Ba3AgCdS3F3 (#25) was studied in r2SCAN, where its volume equals 22.7 Å³ per atom.
IrIn31Sb32 (#5) was studied in r²SCAN+rVV10, where its volume equals 34.4 Å³ per atom.
Bi4Cu8O4S7 (I4/mmm) was studied in r²SCAN+rVV10, where its volume equals 16.0 Å³ per atom.
Within r2SCAN, B6AsN4 (#147) is found to have a volume of 10.3 Å³ per atom.